Calculated properties

compound & symmetry & system & method & net μ$_{spin}$ per cell [Bohr magnetons] & largest single-site spin moment (m$_{max}$) [Bohr magnetons] \\
\hline
TiSi5C6 & R3 & In substituting for Ti, 1 in 4 & TASK & 1 & 0.140 \\